Y4Au5In in P4/mmm, (110) surface, 10.0 Å film
functional: PBEsol
surface energy σ: 1.0 J/m2

CdTe2Zn in P3m1, neutral antisite tellurium on the zinc sublattice, 36-atom cell
functional: HSE06
computed widest gap in the density of states around E_F: 1.439 eV
computed energy gap between occupied and unoccupied states: 1.439 eV